DFT results

Mo2Fe3B2 in Cmmm by r²SCAN -> nearest neighbours (B–B) 1.81 Å, nearest neighbours (Mo–B) 2.28 Å, nearest neighbours (Fe–B) 2.34 Å, nearest neighbours (Fe–Fe) 2.53 Å
tetragonal Ba2InZrO6 in P4/mmm by r²SCAN -> electrons per atom (filled shells, Ba 5p) 5.9, band centre from the Fermi level (filled shells, Ba 5p) -10.49 eV, electrons per atom (filled shells, In 5s) 0.5, band centre from the Fermi level (filled shells, In 5s) -4.92 eV, electrons per atom (filled shells, In 5p) 0.7, band centre from the Fermi level (filled shells, In 5p) -2.91 eV
rhombohedral MnIn$_{4}$SnS$_{8}$ in R3m, no. 160 by r²SCAN -> net moment 0.35 μB/atom
YCo4P2 in P42/mnm by r²SCAN -> calculated band gap 0.00 eV
monoclinic La$_{2}$CuAu in P2$_{1}$/m, no. 11 by r²SCAN -> energy of formation -0.52 eV/atom
triclinic C$_{14}$H$_{10}$BrF$_{3}$O$_{4}$ in P-1, no. 2 by r2SCAN+rVV10 -> volume 10.3 Å³/atom
tetragonal Bi$_{2}$O$_{2}$BrCl in P4mm, no. 99 by HSE -> calculated least direct gap 3.67 eV, calculated band gap with spin-orbit coupling 2.90 eV, calculated least direct gap with spin-orbit coupling 3.26 eV
C4H10O6Zn in C2/c by r2SCAN+rVV10 -> mean electron mass 1.60 m_e